First-principles data

formula  space group  system  theory  remark  result  expt.
ordered Cd0.2Zn0.8Se  R3m  self-trapped hole (STH)  r²SCAN  no self-trapped carrier was found  trapping energy 0.00 eV  -
Sc3AlO(1 1 0)  Pm-3m  ScAlO-terminated, with 2 Sc beneath and, on the other side, terminated by 2 Sc, with ScAlO beneath  r²SCAN  -  surface energy averaged over both terminations 1.66 J/m²; mean tensile surface stress τ (in-plane average) 1.6 N/m  -
BiSb3Te6  Cm  -  HSE  -  computed single-layer band gap 1.16 eV  -
MgCd4S5  I-4  Mg vacancy  r²SCAN+rVV10 with HSE06 band edges  -  transition level ε(+2/0) measured from the VBM 0.73 eV; transition level ε(+2/0) measured down from the CBM 1.86 eV; transition level ε(-1/-2) measured from the VBM 1.40 eV; transition level ε(-1/-2) measured down from the CBM 1.19 eV  -
SrMgSi(1 0 0)  Pnma  Sr-terminated, with Mg beneath, from the bulk band edges  r²SCAN  -  VBM depth below vacuum 1.8 eV  -
CuPdSbS3  P212121  Te replacing Sb, at the allowed chemical potentials that minimize its formation energy  r²SCAN with HSE06 band edges  -  formation energy with the Fermi level at midgap 0.33 eV  -
AgCd2AlO4  I-42m  In on Cd's site, in equilibrium with the phases into which the crystal would decompose  r²SCAN with HSE06 band edges  -  formation energy with the Fermi level at midgap -0.27 eV  -
ordered Cd0.5Zn0.5Se(11-20)  P3m1  CdZnSe2-terminated, with CdZnSe2 beneath, from the bulk band edges  r²SCAN+rVV10  -  VBM depth below vacuum 5.8 eV  -
sphalerite ZnTe  -  -  r²SCAN+rVV10  -  formation energy -0.5 eV/atom  formation enthalpy -117.57 kJ/mol
WO3(0 0 1)  P21/c  O-terminated, with WO2 beneath, from the bulk band edges  HSE  -  electron affinity (EA) 6.0 eV  -
BiRhSe  P213  bismuth–rhodium anti-site defect pair, charge: 0  r²SCAN  -  swap energy ΔE_swap for two nearby atoms 3.76 eV  -
monoclinic MnSO3·3H2O(0 1 0)  -  terminated by O (out of O2H), with H, H, OH (out of O2H) and S beneath  r²SCAN+U+rVV10  -  γ_surf 0.5 J/m²  -
Fe3Co4Si(0 0 1)  I4/mmm  FeSi-terminated, with 2 Co beneath and, on the other side, terminated by 2 Co, with 2 Fe beneath  r²SCAN  -  surface energy averaged over both terminations 2.77 J/m²; mean tensile surface stress τ (in-plane average) 3.0 N/m  -
rhombohedral Sb  R-3m  (10-11) surface, ending in Sb over Sb  r²SCAN+rVV10  -  vacuum work function 4.6 eV  Sb (R-3m): work function 4.7 eV
Cu2NiMn3O8(10-11)  R-3m  terminated by a half-occupied layer of Mn, with Cu beneath  r²SCAN  -  vacuum work function 3.9 eV  -
HfSiO4  I41/amd  oxygen–silicon divacancy (V_O–V_Si)  r²SCAN  the host may rearrange around v_O–v_Si(+1); v_O–v_Si can rearrange into a lower defect  metastable transition level ε(+1/0) measured from the VBM 1.76 eV  -
CaCrP2O7(1 0 0)  P-1  O-terminated, with O beneath  r²SCAN+U  -  displacement of surface oxygen atoms away from the middle of the slab -0.26 Å  -
cassiterite (SnO2)  -  Al–In defect pair (Al_Sn–In_Sn)  PBE0  -  transition level ε(0/-1) measured from the VBM 1.18 eV; transition level ε(-1/-2) measured from the VBM 1.82 eV  -
ScC(2 1 0)  Pnma  C-terminated, with Sc beneath  r²SCAN  -  γ_surf 1.7 J/m²  -
NiAs-type PtBi  -  dilute solid solution of iridium  r²SCAN  it replaces Pt; with a chemical potential of -0.28 eV for the replaced atom  dissolution energy from the elemental solute 0.53 eV  -
Eu3Bi2S4F4  I4/mmm  -  r²SCAN+rVV10  -  formation energy -2.5 eV/atom  -
CuAu-ordered Ga0.5Al0.5As(1 1 2)  P-4m2  GaAlAs2-terminated, with GaAlAs2 beneath, from the bulk band edges  HSE  -  VBM depth below vacuum 5.6 eV  -
Nb2PtSe6  C2/m  -  r²SCAN+rVV10  -  volume per atom 22 Å³ per atom  -
CaMnTeO6  P312  (0001) surface, ending in half a plane of Ca over 3 O  r²SCAN+U  -  local magnetic moment of the topmost Mn atoms 2.57 Bohr magnetons  -